Computed values

Task: estimate the r2SCAN, from the optical spectrum result for Ca7Tl3O2 (space group Cmmm).
Answer: ħω_p (Drude) 2.45 eV

Q: What does r2SCAN, from the optical spectrum give for Nb$_3$AlN$_4$ (space group Pm$\bar{3}$m)?
A: The ħω_p (Drude) is 8.26 eV.

Q: What does PBEsol, from the optical spectrum give for terbium monotelluride (space group Fm$\bar{3}$m) (wavelength: 532, thickness: 10)?
A: The ħω_p (Drude) is 5.99 eV.

Q: What does r2SCAN, from the optical spectrum give for Pd$_6$MnTa (space group P4/mmm)?
A: The ħω_p (Drude) is 2.86 eV.

Task: estimate the r2SCAN+rVV10, from the optical spectrum result for Sn$_5$SbTe$_4$ (space group I4/mmm).
Answer: ħω_p (Drude) 3.09 eV

Q: What does r2SCAN+rVV10, from the optical spectrum give for Ta5Ge3B (space group P63/mcm)?
A: The ħω_p (Drude) is 3.75 eV.

Q: What does r2SCAN, from the optical spectrum give for Ti3TlC (space group Pm-3m)?
A: The ħω_p (Drude) is 2.35 eV.

Q: What does r2SCAN, from the optical spectrum give for A15 triniobium aluminide?
A: The ħω_p (Drude) is 4.37 eV.

Task: estimate the r2SCAN, from the optical spectrum result for Ag$_5$Ca$_2$ (space group Ibam).
Answer: ħω_p (Drude) 4.46 eV

Task: estimate the r2SCAN, from the optical spectrum result for MnP-type PtGe (space group Pnma).
Answer: ħω_p (Drude) 4.55 eV

Task: estimate the r2SCAN, from the optical spectrum result for Al$_6$Ga$_2$Fe (space group P$\bar{1}$) (wavelength: 555, thickness: 10).
Answer: ħω_p (Drude) 4.31 eV

Q: What does r2SCAN+rVV10, from the optical spectrum give for Hf$_5$Ge$_3$ (space group P6$_3$/mcm)?
A: The ħω_p (Drude) is 3.11 eV.

Q: What does r2SCAN, from the optical spectrum give for Ni$_4$Nb (space group Imma)?
A: The ħω_p (Drude) is 2.35 eV.

Q: What does r2SCAN+rVV10, from the optical spectrum give for Zr$_4$SrTe$_8$ (space group C2/m)?
A: The ħω_p (Drude) is 2.55 eV.

Q: What does r2SCAN, from the optical spectrum give for Y$_4$GeSe$_3$ (space group I4/mmm)?
A: The ħω_p (Drude) is 4.43 eV.

Task: estimate the r2SCAN, from the optical spectrum result for keithconnite (Pd$_{20}$Te$_7$).
Answer: ħω_p (Drude) 2.44 eV

Task: estimate the r2SCAN, from the optical spectrum result for Zn$_5$Dy (space group P6/mmm).
Answer: ħω_p (Drude) 5.33 eV

Q: What does PBEsol, from the optical spectrum give for Cu3In (space group P63/mmc) (wavelength: 633, thickness: 10)?
A: The ħω_p (Drude) is 8.27 eV.

Q: What does r2SCAN+rVV10, from the optical spectrum give for In$_3$Se (space group R$\bar{3}$m)?
A: The ħω_p (Drude) is 5.85 eV.

Task: estimate the r2SCAN, from the optical spectrum result for Cr$_5$Mo$_{11}$ (space group Pm).
Answer: ħω_p (Drude) 3.93 eV

Task: estimate the r2SCAN+rVV10, from the optical spectrum result for Nb$_6$HgTe$_8$ (space group P$\bar{3}$).
Answer: ħω_p (Drude) 1.68 eV

Q: What does r2SCAN, from the optical spectrum give for Hf$_6$C$_5$N (space group C2/m)?
A: The ħω_p (Drude) is 4.59 eV.

Task: estimate the r2SCAN, from the optical spectrum result for eta-Ni$_3$Ti (space group P6$_3$/mmc).
Answer: ħω_p (Drude) 1.98 eV

Q: What does PBEsol, from the optical spectrum give for La4SbTe2 (space group I-42d) (wavelength: 633, thickness: 10)?
A: The ħω_p (Drude) is 1.61 eV.

Q: What does r2SCAN, from the optical spectrum give for Ta$_2$HfC (space group Cmmm)?
A: The ħω_p (Drude) is 4.62 eV.

Task: estimate the PBEsol, from the optical spectrum result for Heusler InPd$_2$Sc (wavelength: 800, thickness: 10).
Answer: ħω_p (Drude) 5.76 eV

Task: estimate the r2SCAN, from the optical spectrum result for Ni5B3 (space group I4/mcm).
Answer: ħω_p (Drude) 3.61 eV

Q: What does r2SCAN, from the optical spectrum give for Mg3Ag6Zn (space group P4mm)?
A: The ħω_p (Drude) is 7.71 eV.

Task: estimate the r2SCAN, from the optical spectrum result for LaTa2O6 (space group C2/m).
Answer: ħω_p (Drude) 2.38 eV

Task: estimate the r2SCAN+rVV10, from the optical spectrum result for Al$_4$Ti$_8$CN$_3$ (space group P$\bar{3}$m1).
Answer: ħω_p (Drude) 3.23 eV

Task: estimate the r2SCAN, from the optical spectrum result for AuRhTa$_6$ (space group Pm$\bar{3}$).
Answer: ħω_p (Drude) 3.16 eV

Task: estimate the r2SCAN, from the optical spectrum result for Fe$_2$ThGe$_2$ (space group I4/mmm).
Answer: ħω_p (Drude) 2.20 eV